Calculated properties

rhombohedral GaInO4Zn in No. 160, Be_Zn defect, ordered model, neutral, 1e20 defects/cm³, 300 K, relaxation-time approximation
functional: PBEsol (partly with r2SCAN force constants) + T-matrix and Boltzmann transport
remark: the same calculation in r2SCAN missed its lab check; the real, disordered material conducts heat much less well
phonon mean free path (below which 50% of the heat is carried): 200 nm